Computed values

According to r2SCAN+rVV10, neutral B in an interstitial position in trititanium aluminide (I4/mmm, No. 139) (simulation box of 36 atoms) has a density of states within about 0.4 eV of the Fermi level of 0.953 states/eV per atom.